{"compound": "4H-SiC", "space_group": "P6_3mc", "system": "scandium–gallium complex (Sc_Si–Ga_Si), 4H polytype, charge -1, spin 1/2, on the hexagonal site of Si and the quasi-cubic site of Si, about Cs symmetry, nucleus: Sc with 4 C at 2.10 to 2.17 Å, part of the defect, 2.12 Å from the atom with the most spin", "method": "r2SCAN on HSE06 geometries", "remark": "transition-metal guests' couplings missed their lab check", "isotropic ⁴⁵Sc hyperfine coupling a [MHz]": 59.6, "axial ⁴⁵Sc hyperfine coupling b (A∥ = a + 2b) [MHz]": 31.7}
{"compound": "HfO2", "space_group": "Pca21", "system": "Sc on Hf's site next to Si on Hf's site, charge 0, spin 1/2, about C1 symmetry, nucleus: Sc with 7 O at 2.03 to 2.57 Å, part of the defect, 2.57 Å from the atom with the most spin", "method": "r2SCAN on HSE06 geometries", "remark": "transition-metal guests' couplings missed their lab check; a lower, rearranged state exists; the electron may be partly the host's own", "isotropic ⁴⁵Sc hyperfine coupling a [MHz]": -1.33, "axial ⁴⁵Sc hyperfine coupling b (A∥ = a + 2b) [MHz]": 0.90}
{"compound": "ordered Hf0.5Zr0.5O2", "space_group": "Pc", "system": "scandium–aluminum complex (Sc_Hf–Al_Zr), polar orthorhombic phase, Hf and Zr in alternate (001) planes, charge -1, spin 1/2, about C1 symmetry, nucleus: Sc with 7 O at 2.04 to 2.41 Å, part of the defect, 2.41 Å from the atom with the most spin", "method": "DD-PBE0 on HSE06 geometries", "remark": "transition-metal guests' couplings missed their lab check; this charge is never the stable one", "isotropic ⁴⁵Sc hyperfine coupling a [MHz]": -4.49, "axial ⁴⁵Sc hyperfine coupling b (A∥ = a + 2b) [MHz]": 0.96}
{"compound": "tetragonal SrTiO3", "space_group": "I4/mcm", "system": "scandium–sodium complex (Sc_Ti–Na_Sr), charge -1, spin 1/2, about C1 symmetry, nucleus: Sc with 6 O at 2.03 to 2.09 Å, part of the defect, 4.32 Å from the atom with the most spin", "method": "hybrid DFT (HSE06)", "remark": "transition-metal guests' couplings missed their lab check; this charge is never the stable one; some of the distortion may be the host's own", "isotropic ⁴⁵Sc hyperfine coupling a [MHz]": 2.27, "axial ⁴⁵Sc hyperfine coupling b (A∥ = a + 2b) [MHz]": 1.31}
{"compound": "rutile SnO2", "space_group": "P4_2/mnm", "system": "substitutional scandium on the tin site, charge +1, spin 1, about C2v symmetry, nucleus: Sc with 6 O at 2.01 to 2.27 Å, part of the defect, 2.27 Å from the atom with the most spin", "method": "DD-PBE0 on HSE06 geometries", "remark": "transition-metal guests' couplings missed their lab check", "isotropic ⁴⁵Sc hyperfine coupling a [MHz]": -10.7, "axial ⁴⁵Sc hyperfine coupling b (A∥ = a + 2b) [MHz]": -0.24}